(101)-oriented alpha-cristobalite SiO<sub>2</sub> with 4.9 Q3 Si-OH surface sites per nm², gain peak (mostly the O-H stretch of weakly hydrogen-bonded OH bonded to Si; the 2nd highest in wavenumber of 3 such) in the infrared difference spectrum (after less before, reacting groups only, field normal to the surface, 20 cm-1 line width) of the step Hf-O-H* + TiCl4 → Hf-O-TiCl3* + HCl (earlier: HfCl4 binds at O-H and loses Cl as HCl, then H2O replaces the grafted group's Cl with OH, releasing HCl (three times)), cell covering 1.6 square nanometres
functional: r2SCAN+rVV10
remark: such values missed their lab check in r2SCAN+rVV10; the product may have lower forms
harmonic frequency ω: 3723 cm^-1